According to optPBE-vdW, a (001)-oriented Co1 P2 Ru1 surface in P21/m, No. 11 (film 11.5 angstroms in thickness) has a work function Φ of 5.34 eV. According to HSE, a (110)-oriented Ru1 Ta5 W4 surface in P4/mmm, No. 123 (film 9.0 angstroms in thickness) has a work function Φ of 4.84 eV. According to r2SCAN+D3(BJ), the (100) surface of LaAgSb2 in P4/nmm (8.8 Å film) (remark: doubtful) has a work function Φ of 3.85 eV. According to r²SCAN, the (100) surface of Ir2Ni in Immm (12.1 Å film) has a work function Φ of 4.95 eV. At the vdW-DF2 level, a (100)-oriented Ir1 La1 P1 Rh1 Sn1 surface in P4/nmm, No. 129 (film 6.2 angstroms in thickness) shows a work function Φ of 4.21 eV. According to DFT-LDA, a (11-20)-oriented Ag2 Cu7 surface in R-3, No. 148 (film 9.1 angstroms in thickness) (remark: doubtful: the k-mesh, or the interpolation on it, may be too coarse) has a work function Φ of 4.89 eV. According to r²SCAN, a (100)-oriented In1 Pd2 Si1 Sr1 surface in P4/nmm, No. 129 (film 4.3 angstroms in thickness) (remark: doubtful) has a work function Φ of 3.33 eV. At the HSEsol level, a (100)-oriented Sn2 Y1 Zn1 surface in P4/nmm, No. 129 (film 8.6 angstroms in thickness) shows a work function Φ of 3.97 eV.